Computed values

According to r2SCAN molecular dynamics, the recoil ejection of SiF2 from the surface of surface formed when 10.2 F atoms per nm² are added to clean Si(100) with p(2×2) dimer buckling (single 5.413 eV recoil event, entire SiF2 fragment knocked perpendicularly away from the surface, initially held by 2 Si–Si bonds with its Si atom 1.49 Å lower than the highest atom, lateral cell area 1.18 nm², 0 K) has a sphere-integrated magnetic moment on the SiF2 fragment after 14.33 fs of 0.00 μ_B, a sphere-integrated magnetic moment on the SiF2 fragment after 28.68 fs of 0.00 μ_B, a sphere-integrated magnetic moment on the SiF2 fragment after 48.59 fs of 0.00 μ_B, a sphere-integrated magnetic moment on the SiF2 fragment after 87.82 fs of 0.20 μ_B, a sphere-integrated magnetic moment on the SiF2 fragment after 149.93 fs of 0.00 μ_B and a sphere-integrated magnetic moment on the SiF2 fragment after 198.97 fs of 0.00 μ_B.